Computed values

Compound, Symmetry, System, Theory, Average DOS within approximately ±0.2 eV of the Fermi level [states/eV per atom], Total energy per atom referenced to zero strain [meV/atom], Mean in-plane stress σ_∥ (positive = tensile) [GPa]
Hf2Nb3, Fmmm, +0.75% biaxial strain in the (100) plane, PBE, 1.580, 0.432, 0.837